Computed values

When InAlPSb [Pmm2] (+0.75% biaxial strain parallel to (010)) is calculated with r2SCAN, the lattice parameter a is 4.244 Å, the lattice constant b is 4.265 Å, the c-axis length is 6.085 Å, the mass density is 4.440 g/cm³, the average nearest-neighbor distance ⟨dNN⟩ is 2.540 Å and the shortest In–neighbor distance in the first coordination shell is 2.598 Å.
When CsCl-type CsI [Pm-3m] (-2.4% biaxial strain parallel to (110)) is calculated with PET-OMAD-S (machine-learned potential), the strain energy Es is 4.467 meV atom⁻¹ and the average of the two in-plane principal stresses (tension taken as positive) is -0.695 GPa.
We ran r2SCAN on Zr3InN4 [Pm-3m] and found that its cell volume per atom is 12.4 Å³ per atom.
We ran PBEsol on phenacite-type Ge3N4 (ε_[0001] = +3%, uniaxial) and found that its lattice parameter a is 8.040 Å, its c-axis length is 3.191 Å, its mass density is 5.092 g/cm³, its average nearest-neighbor distance ⟨dNN⟩ is 1.850 Å, its shortest Ge–neighbor distance in the first coordination shell is 1.843 Å and its maximum distance from Ge to its first-shell neighbors is 1.871 Å. In experiments on unstrained Ge3N4 (rhombohedral, R-3), the density is 5.25 g/cm³ (pycnometry). In experiments on unstrained Ge3N4 (β, P63/m), a = 8.038, c = 3.074 Å.